First-principles data

(11-20)-oriented CuPt-ordered In0.5Al0.5P surface (R3m), 4.1 Å thick / optB88-vdW / electron affinity: 3.9 eV
(10-10)-oriented Pb6S5Se surface (P-3m1), 3.6 Å thick / HSE06@PBE / electron affinity: 3.5 eV
BaHCl, (100)-oriented slab, t ≈ 9 Å, outermost Ba atoms replaced with Ca / HSE06@PBE / electron affinity: 1.5 eV
(100)-oriented ordered Zr0.5Ti0.5O2 surface (Pmn21), 7.8 Å thick / PBEsol / electron affinity: 3.5 eV
(110)-oriented MgO surface, 6.0 Å thick / LDA / electron affinity: 3.1 eV [measured: MgO (rocksalt, Fm-3m): electron affinity 0.85 eV (300 K)]
chalcopyrite AgInS2 (I-42d), (110) surface, 6.3 Å film / HSE06@PBE / electron affinity: 4.1 eV
Cd2V2O7 (C2/m), (110) surface, 16.6 Å film / PBE / electron affinity: 4.6 eV
SnPb3O4 (I4mm), isolated sheet, 2-layer-thick film / r2SCAN+rVV10 (remark: doubtful) / electron affinity: 3.3 eV
(11-20)-oriented CuPt-ordered Al0.5Ga0.5As surface, 6.0 Å thick / PBEsol / electron affinity: 5.0 eV
NaNO2 (Imm2), (110) surface, 8.9 Å film / r²SCAN / electron affinity: 3.1 eV
Hf2PS2Cl, sheet / PBE (remark: doubtful) / electron affinity: 5.1 eV
GeSiO4 (I41md), (110) surface, 6.5 Å film / PBEsol / electron affinity: 5.6 eV